{"formula": "CuAl2-type chromium diantimonide", "sg": "I4/mcm, no. 140", "case": "neutral Sb-on-Cr antisite defect, 24-atom simulation cell", "xc": "PBE", "mean density of states in a window of roughly ±0.4 eV centred on E_F [states/eV per atom]": 0.673, "spin polarization near the Fermi level [%]": 19.17, "total spin magnetic moment of the cell [Bohr magnetons]": 14.21, "maximum atom-resolved spin moment [Bohr magnetons]": 2.536}
{"formula": "NiAs-type AlAs", "sg": "P63/mmc", "case": "neutral Al vacancy, 72-atom cell", "xc": "r2SCAN", "remark": "doubtful", "mean density of states in a window of roughly ±0.4 eV centred on E_F [states/eV per atom]": 0.247}
{"formula": "TaWS2Se2", "sg": "P3m1, no. 156", "case": "vanadium-on-Ta substitution, substitution level 1/4", "xc": "PBE+D3(BJ)", "mean density of states in a window of roughly ±0.4 eV centred on E_F [states/eV per atom]": 0.321, "spin polarization near the Fermi level [%]": -5.62, "total spin magnetic moment of the cell [Bohr magnetons]": 1.837, "maximum atom-resolved spin moment [Bohr magnetons]": 0.977}
{"formula": "CdO", "sg": "Fm-3m", "xc": "PBE+D4", "mean density of states in a window of roughly ±0.4 eV centred on E_F [states/eV per atom]": 0.045}
{"formula": "Ti2MoSi6", "sg": "C222, no. 21", "case": "W-on-Mo substitution, substitution level 1/4", "xc": "r2SCAN", "mean density of states in a window of roughly ±0.4 eV centred on E_F [states/eV per atom]": 0.287}
{"formula": "lacunar spinel GaTa4Se8", "xc": "PBEsol", "remark": "doubtful", "mean density of states in a window of roughly ±0.4 eV centred on E_F [states/eV per atom]": 0.405}
{"formula": "eta2-AlCu", "sg": "C2/m", "case": "Zn substituting for Cu (site 2 of 3), 20% Zn", "xc": "PBEsol", "mean density of states in a window of roughly ±0.4 eV centred on E_F [states/eV per atom]": 0.236}
{"formula": "Cu6SeS5", "sg": "P3m1, no. 156", "xc": "vdW-DF-cx", "mean density of states in a window of roughly ±0.4 eV centred on E_F [states/eV per atom]": 0.342}
{"formula": "W4Ge3Si5", "sg": "Amm2, no. 38", "case": "As-on-Ge substitution (site 2 of 3), substitution level 1/6", "xc": "LDA", "mean density of states in a window of roughly ±0.4 eV centred on E_F [states/eV per atom]": 0.193}
{"formula": "SnPbGe2", "sg": "Pmm2, no. 25", "case": "In-on-Sn substitution, 25% In doping", "xc": "PBE+D3", "mean density of states in a window of roughly ±0.4 eV centred on E_F [states/eV per atom]": 0.236}
{"formula": "ZrSi2", "sg": "Cmcm", "case": "Ge substituting for Si (next to 4 Si and 4 Zr), 25% Ge", "xc": "PBE", "mean density of states in a window of roughly ±0.4 eV centred on E_F [states/eV per atom]": 0.265}
{"formula": "orthorhombic OsB2", "sg": "Pmmn", "case": "C substituting for B, 1 in 16", "xc": "PBE", "mean density of states in a window of roughly ±0.4 eV centred on E_F [states/eV per atom]": 0.256}
{"formula": "Si2CGe", "sg": "P6_3mc, no. 186", "case": "neutral Si vacancy (3-fold site), 32-atom simulation cell", "xc": "PBE", "mean density of states in a window of roughly ±0.4 eV centred on E_F [states/eV per atom]": 0.189}
{"formula": "half-Heusler MgCuSn", "case": "neutral Cu vacancy, 24-atom simulation cell", "xc": "PBE", "mean density of states in a window of roughly ±0.4 eV centred on E_F [states/eV per atom]": 0.355}
{"formula": "VIr3", "sg": "I4/mmm, no. 139", "case": "neutral vanadium-on-Ir antisite defect (site 1 of 2), 32-atom simulation cell", "xc": "PBEsol", "mean density of states in a window of roughly ±0.4 eV centred on E_F [states/eV per atom]": 0.795}
{"formula": "NbWGeSi3", "sg": "Pm, no. 6", "xc": "PBEsol", "mean density of states in a window of roughly ±0.4 eV centred on E_F [states/eV per atom]": 0.266}
{"formula": "Ni4GeSi3", "sg": "R3, no. 146", "case": "Pd-on-Ni substitution (next to 1 Ge, 6 Ni and 6 Si), 6.25% Pd doping", "xc": "rSCAN", "mean density of states in a window of roughly ±0.4 eV centred on E_F [states/eV per atom]": 0.363}
{"formula": "NiCu", "sg": "Pm-3m", "case": "Ge substituting for Cu, 12.5% Ge", "xc": "LDA (VWN)", "mean density of states in a window of roughly ±0.4 eV centred on E_F [states/eV per atom]": 0.663}
{"formula": "LiB2C4", "sg": "Cmmm, no. 65", "xc": "PBE+D3(BJ)", "mean density of states in a window of roughly ±0.4 eV centred on E_F [states/eV per atom]": 0.191}
{"formula": "ZrAg5Sn2", "sg": "Pmm2, no. 25", "case": "Cd-on-Sn substitution (site 1 of 2), substitution level 1/8", "xc": "PBEsol", "mean density of states in a window of roughly ±0.4 eV centred on E_F [states/eV per atom]": 0.434}
{"formula": "HgZnSeTe", "sg": "R3m, no. 160", "case": "Au-on-Hg substitution, 25% Au doping", "xc": "PBEsol", "mean density of states in a window of roughly ±0.4 eV centred on E_F [states/eV per atom]": 0.179}
{"formula": "Co3NiSi8", "sg": "Pm-3m, no. 221", "xc": "WC", "mean density of states in a window of roughly ±0.4 eV centred on E_F [states/eV per atom]": 0.280}
{"formula": "Mn2Al5", "sg": "P4/mbm, no. 127", "xc": "PBEsol", "mean density of states in a window of roughly ±0.4 eV centred on E_F [states/eV per atom]": 0.513, "spin polarization near the Fermi level [%]": -24.00, "maximum atom-resolved spin moment [Bohr magnetons]": 1.996}
{"formula": "CaMg9Co2", "sg": "P6/mmm, no. 191", "xc": "r2SCAN", "mean density of states in a window of roughly ±0.4 eV centred on E_F [states/eV per atom]": 0.686}
{"formula": "SrCu5", "sg": "P6/mmm, no. 191", "case": "neutral Sr vacancy, 36-atom supercell at +3% (0001) epitaxial strain", "xc": "r2SCAN", "mean density of states in a window of roughly ±0.4 eV centred on E_F [states/eV per atom]": 0.356}
{"formula": "TiHfCN", "sg": "R3m, no. 160", "case": "O-on-N substitution, 14.3% O doping", "xc": "revTPSS", "mean density of states in a window of roughly ±0.4 eV centred on E_F [states/eV per atom]": 0.300}
{"formula": "MnP-type nickel monogermanide(010)", "case": "7.0 Å thick film", "xc": "AM05", "mean density of states in a window of roughly ±0.4 eV centred on E_F [states/eV per atom]": 0.555}
{"formula": "FeB-type hafnium monosilicide", "sg": "Pnma, no. 62", "case": "Ta-on-Hf substitution, substitution level 1/16", "xc": "r2SCAN+D3(BJ)-ATM", "mean density of states in a window of roughly ±0.4 eV centred on E_F [states/eV per atom]": 0.261}
{"formula": "Co2Al3", "sg": "C2/m, no. 12", "xc": "SCAN", "mean density of states in a window of roughly ±0.4 eV centred on E_F [states/eV per atom]": 0.477}
{"formula": "Sn4SiGe3", "sg": "P3m1, no. 156", "case": "neutral Li interstitial, 32-atom simulation cell", "xc": "SCAN", "mean density of states in a window of roughly ±0.4 eV centred on E_F [states/eV per atom]": 0.167}
{"formula": "La2Sb", "sg": "I4/mmm, no. 139", "case": "Bi-on-Sb substitution, substitution level 1/10", "xc": "r2SCAN", "mean density of states in a window of roughly ±0.4 eV centred on E_F [states/eV per atom]": 1.095}
{"formula": "Cu5ZnS4Te2", "sg": "P3m1, no. 156", "case": "P-on-S substitution (site 3 of 4), 25% P doping", "xc": "PBE+D3(BJ)", "mean density of states in a window of roughly ±0.4 eV centred on E_F [states/eV per atom]": 0.450}